First-principles data

We ran DFT-PBEsol on MgBr2 (magnesium bromide) (No. 122) and found that its calculated lowest direct band-gap energy E_dir is 4.176 eV. In experiments on MgBr2 (P-3m1), the band gap is 8.2 eV.
When Pb4CdS3Se2 (I4/mmm) (+2.4% uniaxial strain along [001]) is calculated with GW (G0W0 from r2SCAN), the calculated lowest direct band-gap energy E_dir is 1.138 eV.
We ran HISS on Sr2HgPBi (P21/m) and found that its calculated lowest direct band-gap energy E_dir is 0.378 eV and its hole eff. mass (directional harmonic avg.) is 0.066 mₑ.
We ran HSE06+D3(BJ) on TaMoReSe6 (No. 8) (+2.25% shear strain between [001] and [010]) and found that its calculated lowest direct band-gap energy E_dir is 1.393 eV.
We ran HSE06+D3 on AgGaP2Se6 (P-31c) (+1% biaxial strain in the (0001) plane, other dimensions held) and found that its calculated lowest direct band-gap energy E_dir is 1.528 eV. In the lab, unstrained AgGaP2Se6 (α, orthorhombic, Pbca) shows a band gap of 2.6 eV.
When HfSn3S7Se (No. 160) is calculated with DFT-PBEsol, the calculated lowest direct band-gap energy E_dir is 0.564 eV.
When ZrSnPt2Se8 (No. 1) (+2% biaxial strain in the (001) plane, other dimensions held) is calculated with DFT-HSE06, the calculated lowest direct band-gap energy E_dir is 1.534 eV.
We ran DFT (LDA) on MgSn5O6 (No. 99) (at 3 GPa) and found that its calculated lowest direct band-gap energy E_dir is 1.348 eV.
We ran evGW@r2SCAN on In3B2As4Sb (No. 8) and found that its calculated lowest direct band-gap energy E_dir is 0.529 eV.
When C4S6 (P21/c) is calculated with DFT-PBEsol, the calculated lowest direct band-gap energy E_dir is 1.537 eV.
We ran r2SCAN+rVV10 on Ba2Sc2O5 (No. 12) (on the lattice of Sr2Sc2O5) and found that its calculated lowest direct band-gap energy E_dir is 3.907 eV.
When Ge2SnS2Te (No. 164) is calculated with DFT-HSE06, the calculated lowest direct band-gap energy E_dir is 0.231 eV.
When corundum-type gallium oxide is calculated with M06-SX, the calculated lowest direct band-gap energy E_dir is 5.264 eV and the hole eff. mass (directional harmonic avg.) is 1.231 mₑ. As measured, Ga2O3 (R-3c) has a smallest direct gap of 5.3 eV (α (corundum)).
When Cs2SiF6 (cesium hexafluorosilicate) (No. 225) (on the lattice of Cs2GeF6) is calculated with DFT-PBEsol, the calculated lowest direct band-gap energy E_dir is 7.030 eV.
We ran WC on ZnGaNO (No. 29) (+3% uniaxial strain along [100]) and found that its calculated lowest direct band-gap energy E_dir is 1.254 eV.
We ran DFT-HSE06 on Ca2HfTiO6 (No. 87) (+0.8% uniaxial strain along [100]) and found that its calculated lowest direct band-gap energy E_dir is 4.583 eV, its energy difference ΔE with respect to the unstrained lattice is 0.468 meV per atom and its axial stress under uniaxial loading (tensile positive) is 1.804 GPa.